First-principles data

[HSE06] Tl5S2I (I4/mcm): calculated electronic band gap = 1.13 eV